{"formula": "La2NiO6Pt", "sg": "C2/m", "xc": "r2SCAN meta-GGA", "remark": "not the ground state", "largest on-site spin moment [μ_B]": 1.619}